DFT results

Crystal  System  Functional  Remark  CQ(⁷³Ge) [MHz]  net unpaired spin inside the atomic Voronoi polyhedron [electrons]
hexagonal GeO2  (Al(Ge) + F(O)) complex, charge +1, spin 1/2, about C1 symmetry, nucleus: Ge with 4 O at 1.73 to 1.75 Å, 4.03 Å from the atom with the most spin  PBEsol on HSE06 geometries  HSE06, which gave the structure, may spread the hole too far  9.71  -0.001